formula & space group & system & measured & theory & calculated energy band gap [eV] \\
\hline
orthorhombic magnesium zinc oxide MgZnO2 & Pmma, no. 51 & biaxially strained by -1% in the (100) plane & Mg0.5Zn0.5O (alloy): band gap = 4.5 eV (film) & HSE06@PBE & 3.38 \\